DFT results

r2SCAN predicts that intermetallic Ca3Cu4Sn7 (C2/m) has an energy of formation of -0.30 eV per atom.